Calculated properties

Ti2MnFe9N3 (P-3m1); rSCAN (remark: doubtful: it includes the strain energy of another functional's geometry); mixing energy relative to MnFe<sub>3</sub>N and TiFe<sub>3</sub>N in the Pm-3m structure: 26.52 meV per atom